A Si dangling bond (backed by two Si and one Ge, a centre of the Pb family) with added OH near the interface of SiO2 on strained Si0.75Ge0.25(001), lattice-matched in-plane to Si (0.9 Å into the Si0.75Ge0.25 from interface 1) was studied in HSE06 (remark: one site in one model; the site was built around H, so may be tight; a lower structure may be missing; includes a wider rearrangement of the stack; not checked against measurements), where its binding energy (positive if bound) relative to a free OH radical (charge 0 before and after) equals 4.91 eV, its binding energy (positive if bound) relative to a free OH radical (Fermi level at the VBM of Si0.75Ge0.25) equals 4.91 eV, its binding energy (positive if bound) relative to a free OH radical (Fermi level at mid-gap of Si0.75Ge0.25) equals 4.91 eV and its binding energy (positive if bound) relative to a free OH radical (Fermi level at the CBM of Si0.75Ge0.25) equals 4.56 eV.
an OH-treated C dangling bond (Si3 back-bonded) near the SiO2/4H-SiC interface on the polar faces (0.9 Å into the 4H-SiC from interface 2, the C face, (000-1), of 4H-SiC against SiO2) was studied in r²SCAN (remark: one site in one model; the site was built around H, so may be tight; a lower structure may be missing; its depth differs with its charge; not checked against measurements), where its binding energy (positive if bound) relative to a free OH radical (charge 0 before and after) equals 2.63 eV, its binding energy (positive if bound) relative to a free OH radical (Fermi level at the VBM of 4H-SiC) equals 2.63 eV, its binding energy (positive if bound) relative to a free OH radical (Fermi level at mid-gap of 4H-SiC) equals 2.63 eV and its binding energy (positive if bound) relative to a free OH radical (Fermi level at the CBM of 4H-SiC) equals 1.51 eV.
Ge dangling bond back-bonded to three Ge atoms, plus added OH, near the SiO2/Ge(001) interface (1.0 Å into the Ge from interface 2) was studied in r²SCAN (remark: one site in one model; the site was built around H, so may be tight; a lower structure may be missing; its depth differs with its charge; not checked against measurements), where its binding energy (positive if bound) relative to a free OH radical (charge 0 before and after) equals 3.62 eV, its binding energy (positive if bound) relative to a free OH radical (Fermi level at the VBM of Ge) equals 3.36 eV, its binding energy (positive if bound) relative to a free OH radical (Fermi level at mid-gap of Ge) equals 3.22 eV and its binding energy (positive if bound) relative to a free OH radical (Fermi level at the CBM of Ge) equals 3.09 eV.
an In dangling bond (backed by two P and one O) with added OH near the interface of HfO2 on In-terminated InP(001) (1.0 Å into the InP from interface 2, the lower cation-terminated (001) face of InP against HfO2) was studied in r²SCAN (remark: one site in one model; the site was built around H, so may be tight; a lower structure may be missing; the passivant also bonds to other atoms; its depth differs with its charge; not checked against measurements), where its binding energy (positive if bound) relative to a free OH radical (Fermi level at the VBM of InP) equals 2.33 eV, its binding energy (positive if bound) relative to a free OH radical (Fermi level at mid-gap of InP) equals 2.83 eV and its binding energy (positive if bound) relative to a free OH radical (Fermi level at the CBM of InP) equals 3.33 eV.
Within HISS, an interfacial N-vacancy–OH complex at the Si3N4/Si(001) heterojunction (0.1 Å into the Si from interface 1) (remark: one site in one model; the passivant doesn't stay bonded at the defect; not checked against measurements) is found to have a binding energy (positive if bound) relative to a free OH radical (charge +1 before and after) of 6.06 eV, a binding energy (positive if bound) relative to a free OH radical (charge 0 before and after) of 7.01 eV, a binding energy (positive if bound) relative to a free OH radical (charge -1 before and after) of 5.34 eV, a binding energy (positive if bound) relative to a free OH radical (Fermi level at the VBM of Si) of 6.50 eV, a binding energy (positive if bound) relative to a free OH radical (Fermi level at mid-gap of Si) of 7.01 eV and a binding energy (positive if bound) relative to a free OH radical (Fermi level at the CBM of Si) of 6.78 eV.
Within HSE06, an N vacancy with added OH near the interface of Si3N4 on the polar faces of GaN (1.2 Å into the amorphous Si3N4 from interface 1, the Ga face, (0001), of GaN against Si3N4) (remark: one site in one model; the passivant doesn't stay bonded at the defect; not checked against measurements) is found to have a binding energy (positive if bound) relative to a free OH radical (charge +2 before and after) of 7.55 eV, a binding energy (positive if bound) relative to a free OH radical (charge +1 before and after) of 5.39 eV, a binding energy (positive if bound) relative to a free OH radical (charge 0 before and after) of 6.14 eV, a binding energy (positive if bound) relative to a free OH radical (Fermi level at the VBM of GaN) of 6.40 eV, a binding energy (positive if bound) relative to a free OH radical (Fermi level at mid-gap of GaN) of 6.51 eV and a binding energy (positive if bound) relative to a free OH radical (Fermi level at the CBM of GaN) of 5.82 eV.
Within HSE06, the Si dangling bond backed by Si_2O, with added OH, in the interface region of HfSiO4 on a Si(001) substrate (0.6 Å into the Si from interface 2, the lower (001) face of Si against HfSiO4) (remark: one site in one model; the site was built around H, so may be tight; a lower structure may be missing; not checked against measurements) is found to have a binding energy (positive if bound) relative to a free OH radical (charge 0 before and after) of 4.85 eV, a binding energy (positive if bound) relative to a free OH radical (Fermi level at the VBM of Si) of 4.48 eV, a binding energy (positive if bound) relative to a free OH radical (Fermi level at mid-gap of Si) of 4.85 eV and a binding energy (positive if bound) relative to a free OH radical (Fermi level at the CBM of Si) of 4.85 eV.